CsKIn₂F₆ (Pc) was studied in r²SCAN+rVV10, where its ρ equals 4.46 g cm⁻³ and its energy of cohesion equals 4.00 eV per atom. Within r²SCAN+U, V₃(PO₄)₂ (vanadium(II) phosphate) (Cmce) is found to have a ρ of 4.23 g cm⁻³ and an energy above the convex hull of competing phases of 25 meV per atom. Within r²SCAN+rVV10, MoCd₇As₁₅Se (P1) is found to have a ρ of 5.84 g cm⁻³, an energy above the convex hull of competing phases of 183 meV per atom and an energy of cohesion of 2.68 eV per atom. Within r²SCAN+rVV10, MgPt₃TlSb (P6₃/mmc) is found to have a ρ of 12.78 g cm⁻³, an energy above the convex hull of competing phases of 87 meV per atom, an energy of cohesion of 4.66 eV per atom and a total density of states (TDOS) at EF of 0.32 per eV per atom. Within DFT-r2SCAN, BaPa3N3Te (P4/nmm) (no spin) is found to have a ρ of 9.08 g cm⁻³, an energy of cohesion of 6.26 eV per atom and a total density of states (TDOS) at EF of 1.075 per eV per atom. Within r²SCAN+rVV10, RbSi₁₁P₃ (P2/m) is found to have a ρ of 2.44 g cm⁻³, an energy above the convex hull of competing phases of 37 meV per atom and an energy of cohesion of 4.45 eV per atom. Li₄MgPd₄Ga (Cmmm) was studied in DFT-r2SCAN, where its ρ equals 6.24 g cm⁻³, its energy above the convex hull of competing phases equals 36 meV per atom, its energy of cohesion equals 3.24 eV per atom and its total density of states (TDOS) at EF equals 0.24 per eV per atom. Within r²SCAN+rVV10, Y₂CuSi (Amm2) is found to have a ρ of 5.08 g cm⁻³, an energy above the convex hull of competing phases of 17 meV per atom, an energy of cohesion of 5.01 eV per atom and a total density of states (TDOS) at EF of 0.59 per eV per atom.